Simulation summary

Formula, Space group, Case, Theory, Remark, Result
R-3c IrF3(10-11) on I41/a HfGeO4(001), -, -, r²SCAN+rVV10, -, interface separation energy 0.969 J/m²; minimum interfacial distance 1.97 Å; interface dipole potential 1.03 eV
"TiS3(10-1) [P21/m] deposited on MgF2(110) [P42/mnm], fit 2", -, -, r²SCAN+rVV10, -, interface separation energy 0.314 J/m²; minimum interfacial distance 2.68 Å; interface dipole potential 0.0378 eV
Cr3C2(001) [Pnma] deposited on SiO2(001) [P43212], -, -, r²SCAN+rVV10, -, minimum interfacial distance 1.95 Å
La2ZnO4, Pnma, (001) surface, r²SCAN, -, γ_surf 0.9 J/m²
Ba2MgWO6(111) [Fm-3m]/Ta3N5(110) [Cmcm] heterointerface, -, -, r²SCAN+rVV10 with HSE06 band edges, -, valence band offset E_v(film) − E_v(substrate) -1.71 eV; conduction band offset E_c(film) − E_c(substrate) 0.339 eV
TiB2(10-12) [P6/mmm] deposited on MgSb2O6(001) [P42/mnm], -, -, r²SCAN+rVV10, this method failed a lab check: work of separation, interface separation energy 4.64 J/m²
YScO3(001) [Pnma]/KH(110) [Fm-3m] heterointerface, -, -, r²SCAN+rVV10 with HSE06 band edges, -, valence band offset E_v(film) − E_v(substrate) -0.454 eV; conduction band offset E_c(film) − E_c(substrate) 1.34 eV
Ir(110) contact to 1L-MoTe2, -, -, r²SCAN+rVV10 with HSE06 band edges, "this method failed a lab check: a barrier's change between two contacts, against spectra", n-type SBH 0.752 eV; p-type SBH 0.624 eV
"LaS(100) [Fm-3m] deposited on Ti2InN(0001) [P63/mmc], fit 2", -, -, r²SCAN+rVV10, -, interface separation energy 1.90 J/m²; minimum interfacial distance 2.50 Å; contact potential difference V_CPD -2.85 eV
Pb3O4(110) [Pbam] deposited on MoSe2(0001) [P63/mmc], -, -, r²SCAN+rVV10, -, interface separation energy 0.338 J/m²; minimum interfacial distance 3.46 Å; interface dipole potential -0.0722 eV
CdTe(110) [F-43m] deposited on AlF3(01-12) [R-3c], -, -, r²SCAN+rVV10, -, interface separation energy 0.395 J/m²; minimum interfacial distance 2.29 Å; interface dipole potential -1.21 eV
Pnma Cr3C2(001) on F-43m CuI(110), -, -, r²SCAN+rVV10 with HSE06 band edges, this method failed a lab check: a barrier's change between two metals on one substrate, n-type SBH 0.974 eV; p-type SBH 1.58 eV